Computed values

Formula & Symmetry & Theory & Result \\
\hline
CuNi$_8$ & No. 139 & SevenNet-l3i5 (machine-learned potential) & elastic stiffness constant C$_{44}$ 118.7 GPa; Poisson's ratio (Voigt–Reuss–Hill average) 0.324; speed of sound (longitudinal, polycrystalline) 5.851 km s⁻¹; speed of sound (shear waves, polycrystal) 2.985 km s⁻¹; elastic-constant Debye temperature T$_D$ 449.2 K \\
Rb$_4$SeTe & No. 166 & DFT-PBEsol & elastic stiffness constant C$_{44}$ 6.79 GPa; Poisson's ratio (Voigt–Reuss–Hill average) 0.311; speed of sound (longitudinal, polycrystalline) 2.593 km s⁻¹; speed of sound (shear waves, polycrystal) 1.359 km s⁻¹; elastic-constant Debye temperature T$_D$ 126.5 K \\
γ-H4NBr & P4/nmm & rev-vdW-DF2 & elastic stiffness constant C$_{44}$ 9.58 GPa; Poisson's ratio (Voigt–Reuss–Hill average) 0.228 \\
Au$_4$Rb$_3$Cs & No. 166 & PET-OMat-S (machine-learned potential) & elastic stiffness constant C$_{44}$ 7.03 GPa; Poisson's ratio (Voigt–Reuss–Hill average) 0.255; speed of sound (longitudinal, polycrystalline) 1.807 km s⁻¹; speed of sound (shear waves, polycrystal) 1.036 km s⁻¹; elastic-constant Debye temperature T$_D$ 101.7 K \\
AlRu$_2$Sc$_3$ & No. 123 & PET-MAD-S 1.6 (machine-learned potential) & elastic stiffness constant C$_{44}$ 53.31 GPa; Poisson's ratio (Voigt–Reuss–Hill average) 0.264; speed of sound (longitudinal, polycrystalline) 5.680 km s⁻¹; speed of sound (shear waves, polycrystal) 3.214 km s⁻¹; elastic-constant Debye temperature T$_D$ 410.9 K \\
GaAlZr$_{12}$O$_2$ & No. 148 & SevenNet-0 (machine-learned potential) & elastic stiffness constant C$_{44}$ 13.78 GPa; highest Γ-point phonon frequency of the simulation cell 450.0 cm^-1; alloy formation enthalpy from the R$\bar{3}$ parent compounds Zr$_6$AlO and Zr$_6$GaO -2.036 meV/atom; Poisson's ratio (Voigt–Reuss–Hill average) 0.439; speed of sound (longitudinal, polycrystalline) 4.507 km s⁻¹; speed of sound (shear waves, polycrystal) 1.492 km s⁻¹ \\
Sc$_5$SbTe$_4$ & No. 87 & PET-OMat-S (machine-learned potential) & elastic stiffness constant C$_{44}$ 13.98 GPa; Poisson's ratio (Voigt–Reuss–Hill average) 0.315; speed of sound (longitudinal, polycrystalline) 4.156 km s⁻¹; speed of sound (shear waves, polycrystal) 2.162 km s⁻¹; elastic-constant Debye temperature T$_D$ 244.1 K \\
NiCo$_4$ & No. 87 & EAM (force field) & elastic stiffness constant C$_{44}$ 104.3 GPa; Poisson's ratio (Voigt–Reuss–Hill average) 0.336; speed of sound (longitudinal, polycrystalline) 5.482 km s⁻¹; speed of sound (shear waves, polycrystal) 2.727 km s⁻¹; elastic-constant Debye temperature T$_D$ 408.2 K \\
CuAuNi$_2$ & No. 119 & MACE-MPA-0 (machine-learned potential) & elastic stiffness constant C$_{44}$ 82.92 GPa; Poisson's ratio (Voigt–Reuss–Hill average) 0.339; speed of sound (longitudinal, polycrystalline) 4.334 km s⁻¹; speed of sound (shear waves, polycrystal) 2.138 km s⁻¹; elastic-constant Debye temperature T$_D$ 304.7 K \\
Sc$_2$CF$_2$ MXene & - & DFT-PBEsol & elastic stiffness constant C$_{44}$ 27.71 GPa; Poisson's ratio (Voigt–Reuss–Hill average) 0.174; speed of sound (longitudinal, polycrystalline) 5.477 km s⁻¹; speed of sound (shear waves, polycrystal) 3.440 km s⁻¹; elastic-constant Debye temperature T$_D$ 481.9 K \\
Au7Ag6 & R-3m & EAM (force field) & elastic stiffness constant C$_{44}$ 12.73 GPa; Poisson's ratio (Voigt–Reuss–Hill average) 0.413; speed of sound (longitudinal, polycrystalline) 3.261 km s⁻¹; speed of sound (shear waves, polycrystal) 1.258 km s⁻¹; elastic-constant Debye temperature T$_D$ 162.6 K \\
Rb2Li2SeTe & P4mm & PET-OMat-S (machine-learned potential) & elastic stiffness constant C$_{44}$ 10.50 GPa; Poisson's ratio (Voigt–Reuss–Hill average) 0.239; speed of sound (longitudinal, polycrystalline) 3.121 km s⁻¹; speed of sound (shear waves, polycrystal) 1.827 km s⁻¹; elastic-constant Debye temperature T$_D$ 193.9 K \\